1. Ba3Ca3InBiO2 in P-4m2, no. 115: r²SCAN mean atomic volume 28.1 A^3/atom
2. 3C-SiC in F-43m, no. 216: r²SCAN calculated min. direct gap 5.075 eV [measured: smallest direct gap = 6.0 eV (cubic, 300 K)]